Computed values

At the r2SCAN level, NbGa in No. 63 shows a resistivity times mean free path along worst axis of 32.0 ×10⁻¹⁶ Ω m².

According to r2SCAN, Pt5AgP in No. 123 has a theoretical band gap with spin-orbit coupling of 0.00 eV.